Ba2AlTaO6 [P4/mmm] / r²SCAN (remark: doubtful) / mh* (harmonic average over directions) 1.458 mₑ